Calculated properties

We ran PW6B95-D3(BJ)//ωB97X-D3(BJ) on the gas-phase oxidative addition Rh(EtCp)(CO) + CH4 → RhH(EtCp)(CH3)(CO) (remark: the same calculation in ωB97M-V missed its lab check on transition metals' reaction enthalpies) and found that its reaction enthalpy at 298 K is -58.4 kJ/mol.